charge-neutral 180° DW in monolayer SnS-type SiSe, started between two rows, two walls per 10 cells; PBEsol (remark: not checked against measurements; the wall may be at a saddle, and functionals differ widely); wall width (from the steepest gradient between rows): 8.7 Å; peak polar displacement between the walls as a share of the uniform layer's: 0.90